SrAl2Si2 in P-3m1, at 6 GPa; r2SCAN; volume strain ε$_V$ -7.721 %
half-Heusler FeSbTa; LDA; bulk modulus K 210 GPa